a-SiO$_2$ (4.1 OH/nm²), reaction Ru(tmm)(CO)3 → Ru(tmm)(CO)2* + CO (Ru(tmm)(CO)3 = tricarbonyl(trimethylenemethane)ruthenium) at a full inhibitor layer of pivalic acid (bound by tBuCOOH + OH* → C5H9O2* + H2O; 2.8 per nm²), less one molecule per cell,, cell footprint 1.45 nm², gas pressure set to 10 Pa by transition-state theory on optB88-vdW//r2SCAN+rVV10 (remark: not checked against measurements; one patch of a glass that a learned potential made; the slab has a lower form; with estimated vibrations) => log10(k/s⁻¹) from the adsorbed state at 250 °C -5.6
OH-covered Cu$_2$O(100) (5.6 bridging OH per nm²), a model for native Cu oxide, reaction HfCl4 → HfCl3* + Cl* (with one of the surface's OH pulled off it and onto the Hf), cell footprint 1.43 nm², gas pressure set to 10 Pa by transition-state theory on HSE06-D3(BJ)//r2SCAN+rVV10 (remark: r2SCAN+rVV10 missed its lab check on sticking probabilities; a lower path may exist) => log10(k/s⁻¹) from the adsorbed state at 250 °C 7.1
a-TiO$_2$ (4.1 OH/nm²), reaction [C6H6N]* + Ru(tmm)(CO)3 → [C6H6N]Ru(tmm)(CO)2* + CO (Ru(tmm)(CO)3 = tricarbonyl(trimethylenemethane)ruthenium) at a full inhibitor layer of aniline (bound by aniline + OH* → C6H6N* + H2O; 2.7 per nm²), cell footprint 1.46 nm², gas pressure set to 10 Pa by transition-state theory on optB88-vdW//r2SCAN+rVV10 (remark: not checked against measurements; an unconfirmed saddle; one patch of a glass that a learned potential made; with estimated vibrations) => log10(k/s⁻¹) from the adsorbed state at 250 °C -4.6
a-Si$_3$N$_4$ surface bearing 4.3 NH$_2$ groups and 4.3 NH groups per nm², reaction N-H* + Ru(EtCp)(NC4H4) → N-Ru(NC4H4)* + EtCpH (Ru(EtCp)(NC4H4) = (ethylcyclopentadienyl)(pyrrolyl)ruthenium), cell footprint 1.16 nm², gas pressure set to 10 Pa by transition-state theory on rev-vdW-DF2//r2SCAN+rVV10 (remark: this method missed its lab check on sticking probabilities; its edge-sharing tetrahedra may be unusually reactive; one patch of a glass that a learned potential made; the slab has a lower form; with estimated vibrations) => log10(k/s⁻¹) from the adsorbed state at 250 °C -5.4
amorphous Al2O3 with 7.2 OH per nm², reaction Mo(MeCp)(CO)2(NO) → Mo(MeCp)(CO)(NO)* + CO (Mo(MeCp)(CO)2(NO) = dicarbonyl(methylcyclopentadienyl)(nitrosyl)molybdenum) at a full inhibitor layer of bis(dimethylamino)dimethylsilane (bound by SiMe2(NMe2)2 + H* → SiC4H12N* + C2H7N; 1.8 per nm²), 1.11 nm² cell, gas at 10 Pa by transition-state theory on HSE06-D3(BJ)//r2SCAN+rVV10 (remark: not checked against measurements; an unconfirmed saddle; one patch of a glass that a learned potential made; the slab has a lower form; with estimated vibrations) => log10(k/s⁻¹) from the adsorbed state at 250 °C -8.7
clean (110) facet of W, reaction MoF6 → MoF5* + F* at a full inhibitor layer of 3-hexyne (bound by hexyne → C6H9* + ½ H2; 3.4 per nm²), less one molecule per cell,, cell footprint 1.48 nm², gas pressure set to 10 Pa by transition-state theory on optB88-vdW//r2SCAN+rVV10 (remark: not checked against measurements; an unconfirmed saddle; with estimated vibrations) => log10(k/s⁻¹) from the adsorbed state at 400 °C 11.7
hydroxylated ($\bar{1}$11) surface of monoclinic ZrO$_2$, with 4.5 bridging OH groups per nm², reaction O-H* + MoCl5 → O-MoCl4* + HCl at a full inhibitor layer of butylphosphonic acid (bound by BuPO3H2 + OH* → PC4H10O3* + H2O; 4.5 per nm²), less one molecule per cell,, cell footprint 1.33 nm², gas pressure set to 10 Pa by transition-state theory on HSE06-D3(BJ)//r2SCAN+rVV10 (remark: not checked against measurements; an unconfirmed saddle; the reference layer relaxed to a lower form; with estimated vibrations) => log10(k/s⁻¹) from the adsorbed state at 400 °C 1.8
a-HfO$_2$ (6.7 OH/nm²), reaction HfCl4 → HfCl3* + Cl* at a full inhibitor layer of hexanethiol (bound by HexSH + OH* → C6H13S* + H2O; 4.2 per nm²), less one molecule per cell,, cell footprint 1.19 nm², gas pressure set to 10 Pa by transition-state theory on rev-vdW-DF2//r2SCAN+rVV10 (remark: not checked against measurements; an unconfirmed saddle; one patch of a glass that a learned potential made; with estimated vibrations) => log10(k/s⁻¹) from the adsorbed state at 250 °C 2.5
bare NiAl(110) slab, reaction [C6H6N]* + Hf(NMe2)4 → NMe2* + [C6H6N]Hf(NMe2)3 (Hf(NMe2)4 = tetrakis(dimethylamido)hafnium) at a full inhibitor layer of aniline (bound by aniline → C6H6N* + ½ H2; 4.3 per nm²), cell footprint 0.92 nm², gas pressure set to 10 Pa by transition-state theory on rev-vdW-DF2//r2SCAN+rVV10 (remark: not checked against measurements; an inhibitor lifts off the surface, over an unknown barrier; from a constrained structure, not a true saddle; its electronic state is in doubt; with estimated vibrations) => log10(k/s⁻¹) from the adsorbed state at 250 °C -36.4
TiN(111) covered by a complete O layer continuing the N sublattice, with H on one third of the O atoms, reaction O-[C5H13O2Si]* + Ru(EtCp)2 → O-Ru(EtCp)* + [C5H13O2Si]EtCp (Ru(EtCp)2 = bis(ethylcyclopentadienyl)ruthenium) at a full inhibitor layer of trimethoxy(propyl)silane (bound by Si(nPr)(OMe)3 + H* → SiC5H13O2* + CH4O; 1.8 per nm²), cell footprint 1.62 nm², gas pressure set to 10 Pa by transition-state theory on optB88-vdW//r2SCAN+rVV10 (remark: not checked against measurements; a surface atom is drawn up, over an unknown barrier; from a constrained structure, not a true saddle; other bonds change too; with estimated vibrations) => log10(k/s⁻¹) from the adsorbed state at 250 °C -44.3
clean (111) facet of Cu, reaction Zr(NMe2)4 → Zr(NMe2)3* + NMe2* (Zr(NMe2)4 = tetrakis(dimethylamido)zirconium) at a full inhibitor layer of acetylacetone (enol) (bound by Hacac → C5H7O2* + ½ H2; 2.7 per nm²), cell footprint 1.48 nm², gas pressure set to 10 Pa by transition-state theory on optB88-vdW//r2SCAN+rVV10 (remark: not checked against measurements; a higher saddle may lie on the way; from a constrained structure, not a true saddle; the inhibitors move aside, over an unknown barrier; with estimated vibrations) => log10(k/s⁻¹) from the adsorbed state at 250 °C 0.6
clean (0001) facet of Ru, reaction HfCp2Cl2 → C10H9Cl2Hf* + H* (by C-H scission; HfCp2Cl2 = dichlorobis(cyclopentadienyl)hafnium) at a full inhibitor layer of acetic acid (bound by AcOH → C2H3O2* + ½ H2; 7.6 per nm²), less one molecule per cell,, cell footprint 1.57 nm², gas pressure set to 10 Pa by transition-state theory on rev-vdW-DF2//r2SCAN+rVV10 (remark: not checked against measurements; with estimated vibrations) => log10(k/s⁻¹) from the adsorbed state at 250 °C -11.5
amorphous MoO$_3$, OH coverage 4.1 nm⁻² (native MoOx model), reaction Ru(dmpd)2 → C14H21Ru* + H* (by C-H scission; Ru(dmpd)2 = bis(2,4-dimethylpentadienyl)ruthenium), cell footprint 1.46 nm², gas pressure set to 10 Pa by transition-state theory on optB88-vdW//r2SCAN+rVV10 (remark: r2SCAN+rVV10 missed its lab check on sticking probabilities; a structure isn't fully relaxed; from a constrained structure, not a true saddle; includes a surface proton's move; its electronic state is in doubt; one patch of a glass that a learned potential made; with estimated vibrations) => log10(k/s⁻¹) from the adsorbed state at 250 °C -5.1
a-Ta$_2$O$_5$ (4.7 OH/nm²), reaction Ru(tmm)(CO)3 → Ru(tmm)(CO)2* + CO (Ru(tmm)(CO)3 = tricarbonyl(trimethylenemethane)ruthenium) at a full inhibitor layer of bis(dimethylamino)dimethylsilane (bound by SiMe2(NMe2)2 + H* → SiC4H12N* + C2H7N; 3.1 per nm²), less one molecule per cell,, cell footprint 1.27 nm², gas pressure set to 10 Pa by transition-state theory on ωB97M-V//r2SCAN+rVV10 (remark: not checked against measurements; one patch of a glass that a learned potential made; other bonds change too; the slab has a lower form; with estimated vibrations) => log10(k/s⁻¹) from the adsorbed state at 250 °C -2.4
bare Si(100) slab with buckled Si–Si dimers in p(2×2) periodicity, reaction Ge2H6 → GeH3* + GeH3*, cell footprint 1.18 nm², gas pressure set to 10 Pa by transition-state theory on HSE06-D3(BJ)//r2SCAN+rVV10 (remark: r2SCAN+rVV10 missed its lab check on sticking probabilities; a lower path may exist; with estimated vibrations) => log10(k/s⁻¹) from the adsorbed state at 250 °C 5.8
clean (110) facet of Mo, reaction Ru(EtCp)2 → Ru(EtCp)* + EtCp* (Ru(EtCp)2 = bis(ethylcyclopentadienyl)ruthenium) at a full inhibitor layer of acetylacetone (enol) (bound by Hacac → C5H7O2* + ½ H2; 3.3 per nm²), cell footprint 1.54 nm², gas pressure set to 10 Pa by transition-state theory on rev-vdW-DF2//r2SCAN+rVV10 (remark: not checked against measurements; a surface atom is drawn up, over an unknown barrier; from a constrained structure, not a true saddle; its electronic state is in doubt; with estimated vibrations) => log10(k/s⁻¹) from the adsorbed state at 250 °C -49.2
AlN(0001) with θ(NH$_2$) = 0.75 and θ(NH$_3$) = 0.25 per top-layer Al atom, reaction Ru(acac)2(CO)2 → Ru(acac)2(CO)* + CO (Ru(acac)2(CO)2 = bis(acetylacetonato)dicarbonylruthenium), cell footprint 1.00 nm², gas pressure set to 10 Pa by transition-state theory on rev-vdW-DF2//r2SCAN+rVV10 (remark: this method missed its lab check on sticking probabilities; crowded by its periodic images; the polar slab has an unscreened field; with estimated vibrations) => log10(k/s⁻¹) from the adsorbed state at 250 °C -9.7